1. a single Ir adatom at a B step (with a triangular microfacet) of Cu(111): transition-state theory on r2SCAN+rVV10 (remark: this method missed its lab check on barriers; the adatom is metastable, as it's lower once it enters or rearranges the surface; the prefactor is assumed, and may be tenfold off; only a scale, as the barrier is under 3 kT) step-edge exchange rate per path for adatom descent at 25 °C 3.8e+11 s⁻¹, step-edge exchange rate per path for adatom descent at 100 °C 5.3e+11 s⁻¹, step-edge exchange rate per path for adatom descent at 250 °C 7.6e+11 s⁻¹, step-edge exchange rate per path for adatom descent at 400 °C 9.4e+11 s⁻¹
2. lone rhodium adatom at a B step on Rh(111) whose edge has nickel in every second site: transition-state theory on PBEsol (remark: the same calculation in r2SCAN+rVV10 missed its lab check on barriers; functionals disagree on its spin; the added element's arrangement is assumed; the prefactor is assumed, and may be tenfold off) step-edge exchange rate per path for adatom descent at 25 °C 1.1e+09 s⁻¹, step-edge exchange rate per path for adatom descent at 100 °C 5.1e+09 s⁻¹, step-edge exchange rate per path for adatom descent at 250 °C 2.9e+10 s⁻¹, step-edge exchange rate per path for adatom descent at 400 °C 7.7e+10 s⁻¹